r2SCAN+D3(BJ) predicts that tetragonal ruthenium bismuth bromide RuBi$_{4}$Br$_{2}$ (space group I4/m, No. 87) has a formation energy of -0.40 eV per atom.
r²SCAN gives orthorhombic strontium copper indium sulfide SrCu$_{3}$InS$_{4}$ (space group Ama2, No. 40) a formation energy of -0.88 eV per atom.
GGA-PBEsol gives RbTlSc2S4 (space group P-6m2) a formation energy of -1.60 eV per atom.
MACE-MPA-0 (machine-learned potential) gives trigonal Pt$_{3}$CuAl$_{2}$ intermetallic (space group P3m1, No. 156) a formation energy of -0.53 eV per atom.
mBEEF gives hexagonal Hf$_{6}$CuGa$_{2}$ intermetallic (space group P$\bar{6}$2m, No. 189) a formation energy of -0.31 eV per atom.
r²SCAN gives tetragonal bismuth oxide BiO$_{2}$ (space group P4$_{2}$/mnm, No. 136) (Imma symmetry before relaxation) a formation energy of -1.04 eV per atom.
RPA@PBEsol gives TiMoMn4 (space group F-43m) (remark: doubtful: it includes the strain energy of another functional's geometry) a formation energy of -0.13 eV per atom.
r2SCAN+rVV10 gives orthorhombic MgS$_{2}$Se$_{2}$Zn$_{3}$ (space group Pmm2, No. 25) (remark: doubtful: it includes the strain energy of another functional's geometry) a formation energy of -1.06 eV per atom.
r²SCAN predicts that Fe2Mn3Pt2Ni (space group Pmm2) has a formation energy of -0.22 eV per atom.
GGA-PBEsol gives rhombohedral CuScSeTe (space group R3m, No. 160) a formation energy of -0.74 eV per atom.
DFT-LDA gives NaAu3ZrSe2S2 (space group Cmm2) a formation energy of -0.64 eV per atom.
MACE-MPA-0 (machine-learned potential) predicts that monoclinic sodium bismuth lead oxide NaBiPb$_{2}$O$_{6}$ (space group C2/m, No. 12) has a formation energy of -1.16 eV per atom.
DFT-LDA gives Y4Rh3Pt (space group P4/mmm) (remark: doubtful: it includes the strain energy of another functional's geometry) a formation energy of -0.91 eV per atom.
GGA-PBEsol predicts that LiTaO2 (space group P3m1) (P3m1 order with 25% unlike pairs) has a formation energy of -1.92 eV per atom.
SevenNet-0 (machine-learned potential) gives orthorhombic MnFeCo$_{2}$Ni intermetallic (space group Fmm2, No. 42) (remark: doubtful: it relaxed to a cell whose proportions differ from the given one's by over 8%) a formation energy of 0.04 eV per atom.
r²SCAN predicts that LiTlTiF6 (space group P312) has a formation energy of -3.26 eV per atom.